First-principles data

Compound & Symmetry & Theory & Result & expt. \\
\hline
Li4PbNiO6 & C2 & r2SCAN+U & mean Bader charge (Li) 0.90 e; mean Bader charge (Pb) 2.08 e; mean Bader charge (Ni) 1.52 e; mean Bader charge (O) -1.20 e & - \\
YAu6In & C2/m & r2SCAN meta-GGA & width of hyperbolic range 0.00 eV; mean interband ε2 from 800 to 2500 nm 51 & - \\
LiNbO3 & Pnma & r2SCAN meta-GGA & gap slope with pressure 19.1 meV/GPa; calculated gap slope with log volume -2.21 eV; calculated least direct gap slope with log volume -0.26 eV; hydrostatic bulk modulus 116 GPa & LiNbO3 (R3c): bulk modulus 112 GPa \\
NiIr & R-3m & r2SCAN meta-GGA & permittivity at 633 nm (ε1) -16; permittivity at 633 nm (ε2) 28 & - \\
AgCuCdSiSe4 & I-4 & r2SCAN meta-GGA & shear modulus 19.7 GPa; Young's modulus 53.3 GPa; Poisson ratio 0.35; density 5.44 g/cm³; hydrostatic bulk modulus 60.7 GPa; universal anisotropy index 0.73 & - \\
Rb2Pu3S6 & C2/m & r2SCAN+rVV10 & magnetisation 0.49 T & - \\
Rb2YbCdAs2 & P-4m2 & r2SCAN+rVV10 & field gradient Vzz (Rb) -0.95 ×10²¹ V/m²; field gradient's asymmetry (Rb) 0.25; quadrupole coupling size (Rb) 3.06 MHz; highest NQR line (Rb) 1.55 MHz; field gradient Vzz (Cd) 4.70 ×10²¹ V/m²; field gradient's asymmetry (Cd) 0.00 & - \\
K2CuP & Cmcm & r2SCAN+rVV10 & elastic constant (C11) 58.4 GPa; elastic constant (C12) 12.5 GPa; elastic constant (C13) 8.9 GPa; elastic constant (C22) 52.8 GPa; elastic constant (C23) 27.3 GPa; elastic constant (C33) 43.4 GPa & - \\
Pb3P6O6N8 & P-3 & r2SCAN meta-GGA & mean electron mass 0.71 electron masses & - \\
Na6AmO6 & R-3 & r2SCAN meta-GGA & hole mass (in the ab plane) 24 m_e; hole mass (along c) 28 m_e & - \\
C14H18N3OP & Cmc2_1 & r2SCAN + spin-orbit coupling & valence spin splitting 0.00 meV; conduction spin splitting 0.00 meV & - \\
Ca(N3)2 & Fddd & r2SCAN meta-GGA & mean Bader charge (Ca) 1.65 e; mean Bader charge (N) -0.27 e & - \\